wurtzite Al0.67Sc0.33N(0001) thin-film capacitor with its top and bottom Ta(111) electrodes shorted together, 8 cation planes thick, ordered alloy with zigzag chains of the rarer cation, bcc Ta strained to fit the film, single domain, at the interface that the polarization points toward by r²SCAN+rVV10 (remark: not checked against measurements; the electrode is strained by up to 5.3%; an electrode reconstructed; an interface reacted) → areal density of N(film)–Ta(electrode) contacts 8.4 per nm², length of the shortest contact between nitrogen in the film and tantalum in the electrode 2.10 angstrom, average N–Ta contact length (N in the film, Ta in the electrode) 2.25 angstrom, areal density of Al(film)–Ta(electrode) contacts 20.5 per nm², length of the shortest contact between aluminum in the film and tantalum in the electrode 2.64 angstrom, average Al–Ta contact length (Al in the film, Ta in the electrode) 3.01 angstrom
capacitor at V = 0 (film: wurtzite Ga0.67Sc0.33N (0001), both electrodes: TaN (111) with N termination), 8 cation layers thick, ordered alloy with zigzag minority-cation chains, rock-salt TaN strained to match the film, abrupt single-domain model, interface with the polarization pointing away from it by r²SCAN+rVV10 (remark: not checked against measurements; the electrode is strained by up to 6.5%; an electrode reconstructed) → areal density of N(film)–Ta(electrode) contacts 7.0 per nm², length of the shortest contact between nitrogen in the film and tantalum in the electrode 1.95 angstrom, average N–Ta contact length (N in the film, Ta in the electrode) 1.95 angstrom, areal density of Sc(film)–N(electrode) contacts 3.5 per nm², length of the shortest contact between scandium in the film and nitrogen in the electrode 2.66 angstrom, average Sc–N contact length (Sc in the film, N in the electrode) 2.66 angstrom